Simulation summary

Q: What does r2SCAN give for Pd₅Ga₂Ge in Pbam, No. 55?
A: The mean imaginary relative permittivity ε″ due to interband transitions in the 800–2500 nm range is 41.6, the mean absorption cross section per unit volume of a small sphere in water at wavelengths from 700 to 1350 nm is 6.1 μm² per μm³ and the mean absorption cross section per unit volume of a small sphere in water at wavelengths from 400 to 700 nm is 21.1 μm² per μm³.

Q: What does r2SCAN+D4 give for Bi8Te3 in R-3m?
A: The mean imaginary relative permittivity ε″ due to interband transitions in the 800–2500 nm range is 36.8.

Task: estimate the r2SCAN result for CoTi₄S₈ in C2/m, No. 12.
Answer: mean imaginary relative permittivity ε″ due to interband transitions in the 800–2500 nm range 12.0, mean absorption cross section per unit volume of a small sphere in water at wavelengths from 700 to 1350 nm 6.2 μm² per μm³ and mean absorption cross section per unit volume of a small sphere in water at wavelengths from 400 to 700 nm 14.5 μm² per μm³

Task: estimate the r2SCAN result for LaCoSiN in P4/nmm, No. 129.
Answer: mean imaginary relative permittivity ε″ due to interband transitions in the 800–2500 nm range 9.0, mean absorption cross section per unit volume of a small sphere in water at wavelengths from 700 to 1350 nm 9.0 μm² per μm³ and mean absorption cross section per unit volume of a small sphere in water at wavelengths from 400 to 700 nm 13.9 μm² per μm³

Q: What does r2SCAN give for Sc₄Bi₃Se in R3̄m, No. 166?
A: The mean imaginary relative permittivity ε″ due to interband transitions in the 800–2500 nm range is 18.4, the mean absorption cross section per unit volume of a small sphere in water at wavelengths from 700 to 1350 nm is 5.3 μm² per μm³ and the mean absorption cross section per unit volume of a small sphere in water at wavelengths from 400 to 700 nm is 13.3 μm² per μm³.

Q: What does r2SCAN give for Hf2Ti3C4 in C2/m?
A: The mean imaginary relative permittivity ε″ due to interband transitions in the 800–2500 nm range is 18.7, the mean absorption cross section per unit volume of a small sphere in water at wavelengths from 700 to 1350 nm is 5.4 μm² per μm³ and the mean absorption cross section per unit volume of a small sphere in water at wavelengths from 400 to 700 nm is 12.6 μm² per μm³.

Task: estimate the r2SCAN+rVV10 result for Hf2Pt3 in I4/mmm.
Answer: mean imaginary relative permittivity ε″ due to interband transitions in the 800–2500 nm range 20.2, mean absorption cross section per unit volume of a small sphere in water at wavelengths from 700 to 1350 nm 9.5 μm² per μm³ and mean absorption cross section per unit volume of a small sphere in water at wavelengths from 400 to 700 nm 11.3 μm² per μm³

Task: estimate the r2SCAN result for Sc₄Sb₃Se in Cmmm, No. 65.
Answer: mean imaginary relative permittivity ε″ due to interband transitions in the 800–2500 nm range 8.7, mean absorption cross section per unit volume of a small sphere in water at wavelengths from 700 to 1350 nm 6.5 μm² per μm³ and mean absorption cross section per unit volume of a small sphere in water at wavelengths from 400 to 700 nm 13.3 μm² per μm³

Task: estimate the r2SCAN result for Ta5Mo4Fe in P4/mmm.
Answer: mean imaginary relative permittivity ε″ due to interband transitions in the 800–2500 nm range 46.4, mean absorption cross section per unit volume of a small sphere in water at wavelengths from 700 to 1350 nm 4.305 μm² per μm³ and mean absorption cross section per unit volume of a small sphere in water at wavelengths from 400 to 700 nm 12.7 μm² per μm³

Q: What does r2SCAN give for Sc₄CSb₂ in I4/mmm, No. 139?
A: The mean imaginary relative permittivity ε″ due to interband transitions in the 800–2500 nm range is 20.9, the mean absorption cross section per unit volume of a small sphere in water at wavelengths from 700 to 1350 nm is 10.1 μm² per μm³ and the mean absorption cross section per unit volume of a small sphere in water at wavelengths from 400 to 700 nm is 11.9 μm² per μm³.

Task: estimate the r2SCAN result for Ti₃SiN₂ in P6₃/mmc, No. 194.
Answer: mean imaginary relative permittivity ε″ due to interband transitions in the 800–2500 nm range 57.8, mean absorption cross section per unit volume of a small sphere in water at wavelengths from 700 to 1350 nm 2.71 μm² per μm³ and mean absorption cross section per unit volume of a small sphere in water at wavelengths from 400 to 700 nm 19.3 μm² per μm³

Q: What does r2SCAN give for YMg₁₂ in I4/mmm, No. 139?
A: The mean imaginary relative permittivity ε″ due to interband transitions in the 800–2500 nm range is 62.9, the mean absorption cross section per unit volume of a small sphere in water at wavelengths from 700 to 1350 nm is 2.5 μm² per μm³ and the mean absorption cross section per unit volume of a small sphere in water at wavelengths from 400 to 700 nm is 8.4 μm² per μm³.